Computed values

ordered Sn0.1Si0.9 [R3m] / GGA-PBE / E_f: 0.1 eV/atom
HgSeTe2Zn2 [P3m1] / GGA-PBEsol / E_f: -0.4 eV/atom
ordered K1.5Rb1.5Bi [P-6m2] / MACE-MPA-0 (machine-learned potential) / E_f: -0.3 eV/atom
GeMg2O6Si [R3] / GGA-PBEsol / E_f: -2.5 eV/atom
CoPtMnNi [P4mm] / GGA-PBE / E_f: 0.0 eV/atom
FeSi-type RuSi [P213] / MACE-MPA-0 (machine-learned potential) / E_f: -0.7 eV/atom; vs experimental value: RuSi (phase not stated): formation enthalpy -67 kJ/mol (298 K)
Ba2S6SnZr [P4/mmm] / SCAN (remark: doubtful: it includes the strain energy of another functional's geometry) / E_f: -1.6 eV/atom
O5Ta2 [Cmmm] / vdW-DF2 / E_f: -3.2 eV/atom; vs experimental value: O5Ta2 (phase not stated): formation enthalpy -488.8 kcal/mol (298 K, combustion calorimetry)
As4Mg3Pd3 [P-43m] / GGA-PBE / E_f: -0.3 eV/atom
Br2CsI2Rb3 [I4/mmm] / SevenNet-0 (machine-learned potential) / E_f: -1.7 eV/atom
Co3MoNbRu3 [Pm] / r²SCAN / E_f: 0.0 eV/atom
B2IrMnP2 [P1] / r²SCAN (remark: doubtful: it includes the strain energy of another functional's geometry) / E_f: 0.0 eV/atom
Cu2InO4Sc [P2/m] / MACE-MPA-0 (machine-learned potential) / E_f: -1.9 eV/atom
rocksalt NTi / GGA-PBE (remark: doubtful) / E_f: -1.7 eV/atom; vs experimental value: formation enthalpy -338 kJ/mol, or -1.752 eV/atom (fcc)
TaNb2N3 [P-6m2] / DFT-LDA / E_f: -1.6 eV/atom
Ag2BaS2 [P-3m1] / SevenNet-0 (machine-learned potential) / E_f: -0.9 eV/atom